{"compound": "monoclinic Hf1 Mo1 S4 Se4 W2", "space_group": "No. 6", "method": "PBE+D3(BJ)", "volume [Å³/atom]": 19.3}
{"compound": "monoclinic ordered Ga₀.₂₅Al₀.₇₅N", "space_group": "No. 6", "method": "DFT (PBE)", "volume [Å³/atom]": 10.9}